{"compound": "an O vacancy with added NH near the interface of amorphous SiO2 on amorphous InGaZnO4", "system": "0.8 Å into the amorphous InGaZnO4 from interface 1", "method": "r²SCAN", "remark": "one site in one model; this method missed its lab check", "equilibrium N-H bond length, charge state +2 [Å]": 1.029, "harmonic N-H stretching-mode wavenumber (q = +2) [cm⁻¹]": 3281, "N-H stretching-mode wavenumber including anharmonicity, charge state +2 [cm⁻¹]": 3092, "harmonic N–deuterium stretch wavenumber, q = +2 [cm⁻¹]": 2397, "anharmonic N-D stretching frequency, charge state +2 [cm⁻¹]": 2297}